Simulation summary

Task: estimate the r²SCAN result for La$_{2}$CrVS$_{6}$ (space group P2$_{1}$/c).
Answer: shortest Cr–S distance 2.40 Å, shortest V–S distance 2.40 Å and shortest La–S distance 2.86 Å

Q: What does r²SCAN give for Zr$_{3}$Ta$_{2}$C$_{5}$ (space group R$\bar{3}$m)?
A: The volume-normalized absorption cross section of a small nanosphere in water (400–700 nm) is 12 μm²/μm³ and the volume-normalized absorption cross section of a small nanosphere in water (700–1350 nm) is 14 μm²/μm³.

Task: estimate the r²SCAN result for SmIr$_{4}$B$_{4}$ (space group P4$_{2}$/n).
Answer: elastic stiffness constant C$_{11}$ 328 GPa, elastic stiffness constant C$_{12}$ 198 GPa, elastic stiffness constant C$_{13}$ 195 GPa, elastic stiffness constant C$_{33}$ 421 GPa, elastic stiffness constant C$_{44}$ 86.6 GPa and elastic stiffness constant C$_{66}$ 90.8 GPa

Q: What does r2SCAN+rVV10 give for sodium thallium gallium telluride (NaTlGa2Te4) (space group I422)?
A: The formation energy is -0.6 eV/atom.

Q: What does r²SCAN give for Sc10Si3As3 (space group P-62m)?
A: The unscreened plasma energy of the conduction electrons is 2.29 eV, the minimum principal-axis bare plasma energy ħω_p,min is 2.17 eV, the lowest bulk plasmon energy is 16.24 eV, the solar absorptance of an opaque sample is 53 %, the visible light transmittance of a 10 nm film is 31 % and the width of the photon-energy range with hyperbolic dispersion is 0.00 eV.

Q: What does r²SCAN give for Sc$_{3}$Zr$_{3}$MnAs$_{2}$ (space group P$\bar{6}$2m)?
A: The worst-axis resistivity scaling figure of merit ρ$_{0}$ × λ is 59.5 ×10⁻¹⁶ Ω m² and the transport spin polarization is 4 %.

Task: estimate the r2SCAN+rVV10 shifted to the HSE06 gap result for BaGa$_{4}$Te$_{7}$ (space group Pmn2$_{1}$).
Answer: n$_{∞}$ 2.94, optical permittivity ε$_{opt}$ 8.65, 589 nm refractive index 3.55, Δn (long-wavelength limit) 0.180, birefringence at 589 nm 0.290 and lowest photon energy with direct absorption coefficient α$_{dir}$ ≥ 1 μm⁻¹ 1.91 eV

Task: estimate the r²SCAN result for YNbCo$_{2}$Sb$_{2}$ (space group Pmn2$_{1}$).
Answer: m$_{e}$* 1.50 m_0

Task: estimate the r²SCAN result for K3NaCu2H6 (space group P-3m1).
Answer: calculated min. direct gap 1.75 eV

Task: estimate the r2SCAN+U result for Ba5Ho8Mn4O21 (space group I4/m).
Answer: shortest Mn–O distance 2.03 Å, shortest Ho–O distance 2.25 Å and shortest Ba–O distance 2.64 Å

Task: estimate the HSE06 result for AgNpCl$_{6}$ (space group C2/m).
Answer: calculated min. direct gap 0.58 eV

Task: estimate the r²SCAN result for CsMoF$_{7}$ (space group Pa$\bar{3}$).
Answer: shortest Mo–F distance 1.87 Å and shortest Cs–F distance 3.07 Å

Task: estimate the r²SCAN result for CaMgGa$_{3}$ (space group I$\bar{4}$m2).
Answer: N(E$_{F}$) 0.21 per eV per atom

Task: estimate the r2SCAN+rVV10 result for PtS$_{2}$ (platinum disulphide) (space group P2$_{1}$/c).
Answer: m$_{h}$* along b 0.49 m_0, valence-band hole effective mass at an angle of 6° to the reciprocal axis c* 0.54 m_0 and effective mass of holes at 6° to the a-axis 1.6 m_0

Q: What does r2SCAN+rVV10 give for C9H7NO4Zn (space group C2/c)?
A: The K$_{0}$ is 37 GPa.

Q: What does r2SCAN+rVV10 give for TlInCl$_{4}$ (space group I4$_{1}$/amd)?
A: The ΔE(VB1–VB2) is 0.00 eV.